When the (11-20) surface of hexagonal Y2O2S (space group P-3m1) (5.6 Å film) is calculated with GGA-PBEsol, the mean distance to the nearest neighbour is 2.289 Å, the distance between the film's outermost nuclei is 3.992 Å and the shortest distance between two atoms is 2.129 Å.

When Se substituting for I (site 2 of 2) in β-BiI (space group C2/m) (1 in 12) is calculated with r2SCAN+D3(BJ)-ATM (remark: doubtful), the net spin moment of the cell is 0.000 μB and the largest spin moment on one atom is 0.000 μB.

We ran r²SCAN on the (001) surface plane of monoclinic MgGeO3 (magnesium metagermanate) (space group C2/m, #12) (5.7 Å slab) and found that its electron affinity is 4.66 eV.

We ran GGA-PBEsol on a freestanding sheet of Sn3H and found that its electron affinity is 4.51 eV.